[DFT (r2SCAN)] BaNb2O3(PO4)2 (space group Cm, No. 8): energy of formation = -2.85 eV per atom
[DFT (r2SCAN)] hafnium niobium nitride Hf3NbN5 (space group Cm, No. 8): energy of formation = -1.68 eV per atom
[DFT (r2SCAN)] Rb2Li3InS4 (space group Ibam): energy of formation = -1.39 eV per atom
[DFT (PBE)] YPd2In intermetallic (space group Fm-3m, No. 225): energy of formation = -0.82 eV per atom
[DFT (PBE)] Fe2CoNi (space group P4/mmm): energy of formation = 0.01 eV per atom
[DFT (r2SCAN)] Li4CaCdO4 (space group P2/m): energy of formation = -2.08 eV per atom
[DFT (r2SCAN)] ZrIr2 intermetallic (space group I41/amd, No. 141): energy of formation = -0.86 eV per atom
[DFT (r2SCAN)] YAlGeO5 (space group Pbam): energy of formation = -3.02 eV per atom
[DFT (r2SCAN)] CsVB2O6 (space group Pmn21, No. 31): energy of formation = -2.54 eV per atom
[DFT (r2SCAN)] PdAs2 (space group Pa-3): energy of formation = -0.34 eV per atom
[DFT (r2SCAN)] calcium germanide CaGe (space group Cmcm, No. 63): energy of formation = -0.76 eV per atom
[DFT (r2SCAN)] strontium calcium silicide SrCaSi (space group Pnma, No. 62): energy of formation = -0.55 eV per atom
[DFT (r2SCAN)] strontium fluoroiodide (space group R-3m, No. 166): energy of formation = -3.01 eV per atom
[DFT (r2SCAN)] holmium technetium silicide HoTcSi (space group Pnma, No. 62): energy of formation = -0.67 eV per atom
[DFT (PBEsol)] ScIr2Si2 (space group I4/mmm): energy of formation = -1.01 eV per atom
[r²SCAN+rVV10] rock-salt CsF (space group Fm-3m): energy of formation = -2.92 eV per atom [observed: formation enthalpy = -133 kcal/mol (298 K)]
[DFT (r2SCAN)] La2Ru2Al (space group Cmce): energy of formation = -0.45 eV per atom
[DFT (r2SCAN)] β-sodium borohydride (space group P42/nmc, No. 137): energy of formation = -0.38 eV per atom [observed: NaBH4 (Fm-3m): formation enthalpy = -43.82 kcal/mol (298 K)]
[DFT (r2SCAN)] BiSF (space group I4/m): energy of formation = -1.33 eV per atom
[r²SCAN+rVV10] ScAu2In (space group Fm-3m): energy of formation = -0.69 eV per atom
[DFT (r2SCAN)] strontium magnesium hydride SrMg2H6 (space group P4/mmm, No. 123): energy of formation = -0.41 eV per atom
[DFT (r2SCAN)] Pr2YPt2 (space group C2/m): energy of formation = -1.04 eV per atom
[DFT (r2SCAN)] tungsten molybdenum rhenium carbide W2MoReC4 (space group P3m1, No. 156): energy of formation = -0.11 eV per atom
[DFT (r2SCAN)] Li6Al2GeO8 (space group P-1): energy of formation = -2.50 eV per atom